Calculated properties

orthorhombic CaAlO(BO3) (space group Ccc2) was studied in DFT-r2SCAN, where its crystallographic density Dx equals 2.61 g/cm³, its decomposition energy (negative if stable) equals 10 meV per atom and its cohesive energy equals 6.46 eV atom⁻¹. rock-salt LaAs was studied in DFT-r2SCAN, where its crystallographic density Dx equals 5.96 g/cm³, its cohesive energy equals 5.24 eV atom⁻¹ and its electronic density of states at the Fermi level N(EF) equals 0.00 per eV per atom. Measurements on LaAs (Fm-3m) find a cohesive energy of 1039 kJ/mol (heats of formation). Within DFT-PBE, hexagonal YFeO3 (space group P6_3/mmc) is found to have a crystallographic density Dx of 5.04 g/cm³, a decomposition energy (negative if stable) of 31 meV per atom and a cohesive energy of 6.12 eV atom⁻¹. Measurements on YFeO3 (perovskite, Pnma) find a density of 5.667 g/cm³ (from unit-cell volume). FeCoBe4 (space group F-43m) was studied in DFT-r2SCAN, where its crystallographic density Dx equals 4.86 g/cm³, its decomposition energy (negative if stable) equals 2 meV per atom, its cohesive energy equals 4.32 eV atom⁻¹ and its electronic density of states at the Fermi level N(EF) equals 0.35 per eV per atom. Within DFT-r2SCAN, triclinic Fe2IrTcO8 (space group P-1) is found to have a crystallographic density Dx of 7.03 g/cm³, a decomposition energy (negative if stable) of 47 meV per atom, a cohesive energy of 5.18 eV atom⁻¹ and an electronic density of states at the Fermi level N(EF) of 0.25 per eV per atom. Within DFT-r2SCAN, tetragonal SiAs2O4 (space group P4_2/m) is found to have a crystallographic density Dx of 2.80 g/cm³, a decomposition energy (negative if stable) of 239 meV per atom and a cohesive energy of 4.77 eV atom⁻¹. Within DFT-r2SCAN, alpha-AgAlO2 is found to have a crystallographic density Dx of 6.29 g/cm³, a decomposition energy (negative if stable) of -59 meV per atom and a cohesive energy of 5.22 eV atom⁻¹. omega-Hf was studied in DFT-r2SCAN, where its crystallographic density Dx equals 13.44 g/cm³, its decomposition energy (negative if stable) equals 34 meV per atom, its cohesive energy equals 6.33 eV atom⁻¹ and its electronic density of states at the Fermi level N(EF) equals 0.67 per eV per atom. Experimentally, Hf (P63/mmc) has a cohesive energy of 619.4 kJ/mol. Experimentally, Hf (hexagonal, P63/mmc) has a density of 13.31 g/cm³ (298 K). Within DFT-r2SCAN, YPd3S4 (space group Pm-3n) is found to have a crystallographic density Dx of 6.00 g/cm³, a decomposition energy (negative if stable) of 3 meV per atom, a cohesive energy of 4.58 eV atom⁻¹ and an electronic density of states at the Fermi level N(EF) of 0.42 per eV per atom. Within DFT-PBE, V6BeAl (space group Pm-3) is found to have a crystallographic density Dx of 5.42 g/cm³, a decomposition energy (negative if stable) of 66 meV per atom, a cohesive energy of 4.98 eV atom⁻¹ and an electronic density of states at the Fermi level N(EF) of 1.85 per eV per atom. monoclinic CuMgNi3O5 (space group C2/m) was studied in r2SCAN+rVV10, where its crystallographic density Dx equals 6.23 g/cm³ and its cohesive energy equals 4.96 eV atom⁻¹. Within r2SCAN+rVV10, Mg2P2Se6 (space group R-3) is found to have a crystallographic density Dx of 4.06 g/cm³, a decomposition energy (negative if stable) of -94 meV per atom and a cohesive energy of 3.42 eV atom⁻¹. Within DFT-PBE, EuIr2B2 (space group Fddd) is found to have a crystallographic density Dx of 12.21 g/cm³, a decomposition energy (negative if stable) of -61 meV per atom, a cohesive energy of 6.51 eV atom⁻¹ and an electronic density of states at the Fermi level N(EF) of 0.47 per eV per atom. Within DFT-r2SCAN, rhombohedral La2Co3Ga (space group R-3m) is found to have a crystallographic density Dx of 7.91 g/cm³, a decomposition energy (negative if stable) of 182 meV per atom, a cohesive energy of 4.22 eV atom⁻¹ and an electronic density of states at the Fermi level N(EF) of 0.64 per eV per atom. Within DFT-PBE, hexagonal CsVBr3 (space group P6_3/mmc) is found to have a crystallographic density Dx of 4.24 g/cm³, a decomposition energy (negative if stable) of -43 meV per atom and a cohesive energy of 3.34 eV atom⁻¹. Within DFT-r2SCAN, K2Ti4O9 (space group C2/m) is found to have a crystallographic density Dx of 3.44 g/cm³, a decomposition energy (negative if stable) of 0 meV per atom and a cohesive energy of 6.18 eV atom⁻¹.